DFT results

## AlBP2 (Pmn2_1), +1.6% uniaxial strain along [001]
r2SCAN results
calculated bandgap: 0.92 eV